Simulation summary

crystal; symmetry; method; compression modulus [GPa]
tetragonal SrPtAgGe2; I-4m2; DFT-HSE06; 84
tetragonal CaLa2SiN; P4/mmm; PET-MAD-S 1.6 (machine-learned potential); 73
tetragonal Mg3AuZn2; P4/mmm; DFT-PBEsol; 64
W2Re; Cmmm; DFT-PBEsol; 345
tetragonal La3Sn; I4/mmm; DFT-PBEsol; 47
tetragonal ScZrInGa; P4mm; DFT-PBEsol; 93
trigonal RbHgAlF6; P312; DFT-PBEsol; 32
tetragonal Li2CuBiS4; I-42m; PET-MAD-S 1.6 (machine-learned potential); 43
hexagonal Ca4Nb2O9; P63/m; DFT-PBEsol; 105
tetragonal AgZn2AlS4; I-42m; DFT-PBEsol; 77
Mg2Cd2Se2TeS; P1; DFT-PBEsol; 48
cubic WMoIrAl; F-43m; MACE-MPA-0 (machine-learned potential); 311
orthorhombic RbKSe; Pnma; HSE12s; 17
Cs2Ag2HfSe3S; P1; DFT-PBEsol; 25
tetragonal ordered Sn0.2Si0.8C; I-4m2; DFT-r2SCAN; 206
hexagonal Sc3AuIn2Al3; P-62m; PET-OMAD-S (machine-learned potential); 86
trigonal Ag2CuAl3; P3m1; PET-MAD-S 1.6 (machine-learned potential); 94
tetragonal Ta3MoV2C6; P4mm; PET-OMat-S (machine-learned potential); 300
rhombohedral ordered Ge0.75Sn0.25; R3m; DFT-PBEsol; 58
tetragonal Hf3NbRu2Zn2; I4mm; DFT-PBEsol; 167
tetragonal ordered Ta1.5Nb0.5W; P4/mmm; DFT-HSE06; 230
cubic BTaO4; F-43m; MACE-MPA-0 (machine-learned potential); 114
ScInN2; P3m1; PET-OMat-S (machine-learned potential); 128
orthorhombic ordered Al0.75Ga0.25P0.5As0.25Sb0.25; Pmm2; GFN1-xTB (tight binding); 70
monoclinic Sr2CaCo3Si6; C2/m; DFT-PBEsol; 94
triclinic Ag2NbAsO6; P-1; SevenNet-l3i5 (machine-learned potential); 51
monoclinic TaPt2S3Te2Se; Cm; rVV10; 44
MgMn2P2; P-3m1; DFT-PBEsol; 113
CoCu2; P-62m; EAM (force field); 129
VNbO5; P4/nmm; PBEsol+U+D3(BJ)-ATM; 63
rhombohedral ordered Mg0.25Cd0.5Zn0.25S; R3m; SevenNet-0 (machine-learned potential); 57
tetragonal V3Mo2; I4/mmm; PET-OMAD-S (machine-learned potential); 202